DFT results

Q: What does DFT (r2SCAN) give for Al4AsSb3 (space group R3m)?
A: The calculated smallest direct gap is 0.839 eV.